Computed values

r2SCAN run on hexagonal CsGe3TaO9 (No. 188) finished: mean Bader basin volume (Cs) = 35.8 Å³, mean Bader basin volume (Ge) = 7.9 Å³, mean Bader basin volume (Ta) = 8.9 Å³, mean Bader basin volume (O) = 16.8 Å³
r²SCAN+U shifted to the HSE06 gap run on InGaMo2O8 (P-3m1) finished: onset of direct absorption at 1 per μm = 4.12 eV, calculated onset above band gap = 0.02 eV, onset of direct absorption at 10 per μm = 4.19 eV, direct absorption at 589 nm = 0.00 per μm, efficiency of an ideal solar cell 0.5 μm thick by direct absorption = 0.0 %
r2SCAN run on tetragonal Ir4ZrSc5 (No. 123) finished: plasma frequency = 3.36 eV, rms Fermi velocity = 3.78 ×10⁵ m/s, resistivity times mean free path = 19.0 ×10⁻¹⁶ Ω m², lowest plasma frequency = 2.28 eV, highest plasma frequency = 3.78 eV, resistivity times mean free path along best axis = 15.4 ×10⁻¹⁶ Ω m²
r2SCAN run on orthorhombic CuY2 (No. 62) finished: states at the Fermi level per eV per atom of its element (Y 4d) = 0.93, states at the Fermi level per eV per atom of its element (Cu 3d) = 0.080